[r2SCAN] ordered In₀.₂₅Ga₀.₇₅P₀.₇₅As₀.₂₅ (space group R3m), Se replacing As, 1-in-4 replacement (remark: doubtful): energy of substitution = 0.19 eV
[PBEsol] Y₂Ir₃AuSi₄ (space group C222), neutral Au vacancy, 40-atom host supercell, chemical potentials taken from the elemental phases: formation energy = 0.83 eV
[PET-MAD-S 1.6 (machine-learned potential)] Ti₃Cu₂Al₄ (space group C2/m): V/N = 14.9 Å3/atom
[PBEsol] ordered Rb₀.₅Li₀.₅Cl (space group P4/nmm), neutral Rb vacancy, 32-atom supercell (remark: doubtful): total spin moment per cell = 0.220 μ_B, maximum local spin moment = 0.018 μ_B
[r2SCAN+SOC] RbTlI₂ (space group R3m): directionally averaged hole effective mass (harmonic mean) = 1.873 mₑ
[PBEsol] VPd(110) surface (space group Pnma), film thickness 9.8 Å (remark: doubtful): surface formation energy = 2.38 J m-2
[r2SCAN] Pt₂Bi₃Te (space group P3̄), Mo replacing Bi, 1-in-18 replacement: mean density of states in a window of roughly ±0.4 eV centred on E_F = 0.454 states/eV per atom
[SevenNet-0 (machine-learned potential)] Pt2Ag3 (space group I4/mmm): lowest zone-center optical phonon frequency (negative if imaginary) = 45.12 cm^-1
[vdW-DF-C09] ordered LaBiO₂I₁.₅Br₀.₅ (space group I4mm): conduction-band effective mass = 0.25 mₑ
[PBEsol] orthorhombic AgCNS (space group Pnnm), Bi substituting for Ag, 1 in 8: energy of substitution = 1.34 eV
[r2SCAN] rhombohedral β-CuCNS, Te replacing Cu, 1-in-8 replacement: total spin moment per cell = 1 μ_B
[LAK] ordered In₀.₇₅Ga₀.₂₅Te₀.₇₅Se₀.₂₅ (space group Cm) (remark: doubtful: it includes the strain energy of another functional's geometry): enthalpy of formation = -0.44 eV per atom